Simulation summary

Calculations on Pt substituting for Sn in NiSnF6 (R-3) (1 in 4) with PBEsol+DMFT yield a max. long-lived d moment (PM state) of 1.926 μ_B and a largest unscreened (instantaneous) d-shell local moment of 1.945 μ_B.

Calculations on a Zn_Fe center in Mn3FeAl4 (P4/mmm, #123) (on 1 of 4 sublattice sites) with PBEsol+DMFT yield a max. long-lived d moment (PM state) of 2.350 μ_B and a largest unscreened (instantaneous) d-shell local moment of 2.808 μ_B.

With PBEsol+DMFT, we obtain for a (001) film of MnAl2Ge (about 8 Å thick (on the ordered crystal's own axes), with In for the outermost Al) a max. long-lived d moment (PM state) of 2.393 μ_B and a largest unscreened (instantaneous) d-shell local moment of 2.825 μ_B.

With PBEsol+DMFT, we obtain for Co substituting for Cu (site 1 of 2) in PtNiCu2 (I-4m2) (25% Co) a max. long-lived d moment (PM state) of 1.404 μ_B and a largest unscreened (instantaneous) d-shell local moment of 1.803 μ_B.

Calculations on a neutral Va_O center (site 1 of 2) in Ca2VO3 (Immm, #71) (periodic cell with 36 atoms) with PBEsol+DMFT yield a max. long-lived d moment (PM state) of 3.072 μ_B and a largest unscreened (instantaneous) d-shell local moment of 3.177 μ_B.

Calculations on a neutral Ru vacancy in NbRu2Fe (Fm-3m) (32-atom cell) with PBEsol+DMFT yield a max. long-lived d moment (PM state) of 2.860 μ_B and a largest unscreened (instantaneous) d-shell local moment of 3.016 μ_B.

With PBEsol+DMFT, we obtain for a Hf_Ti center in cubic TiAl3 (on 1 of 8 sublattice sites) a max. long-lived d moment (PM state) of 0.174 μ_B and a largest unscreened (instantaneous) d-shell local moment of 1.655 μ_B.

With PBEsol+DMFT, we obtain for NbO (Pm-3m, #221) a max. long-lived d moment (PM state) of 0.127 μ_B and a largest unscreened (instantaneous) d-shell local moment of 1.581 μ_B.

With PBEsol+DMFT, we obtain for a neutral vanadium-on-S antisite defect (4-fold site) in V4PS8 (F-43m, #216) (periodic cell with 26 atoms) a max. long-lived d moment (PM state) of 0.623 μ_B and a largest unscreened (instantaneous) d-shell local moment of 1.893 μ_B.

With PBEsol+DMFT, we obtain for a Si_Ge center in CaCoMnGe2 (I-4m2, #119) (on 1 of 10 sublattice sites) a max. long-lived d moment (PM state) of 2.309 μ_B and a largest unscreened (instantaneous) d-shell local moment of 2.817 μ_B.

Calculations on Sc2Ni6B (Fm-3m) with PBEsol+DMFT yield a max. long-lived d moment (PM state) of 0.073 μ_B, a largest unscreened (instantaneous) d-shell local moment of 1.006 μ_B and a ratio of the quasiparticle effective mass to the band mass of 1.267.

Calculations on a neutral Si_Cu center in wurtz-stannite Cu2MnSiS4 (periodic cell with 32 atoms) with PBEsol+DMFT yield a max. long-lived d moment (PM state) of 4.771 μ_B and a largest unscreened (instantaneous) d-shell local moment of 4.796 μ_B.

Calculations on ZrRhAs (Pnma, #62) with PBEsol+DMFT yield a max. long-lived d moment (PM state) of 0.000 μ_B and a largest unscreened (instantaneous) d-shell local moment of 1.188 μ_B.